Au on Ga's site in wurtzite GaN (space group P63mc) (net spin 2 μB at charge 0 and 1 μB at charge -1) was studied in HSE06 (remark: such energies were too low in their lab check), where its vertical emission energy if radiative (electron capture at charge 0) equals 1.24 eV, its vertical photoionization energy (electron release from charge -1) equals 2.13 eV, its vertical emission energy if radiative (hole capture at charge -1) equals 1.08 eV and its vertical photoionization energy (hole release from charge 0) equals 1.98 eV.
the surface reaction CH3C(CH)NC_ads → CH3CCH_ads + CN_ads at the Ni/Si-terminated (111) surface of NiSi was studied in rev-vdW-DF2 (remark: this method missed its lab check; the surface itself rearranges), where its activation barrier from the adsorbed reactant equals 0.81 eV.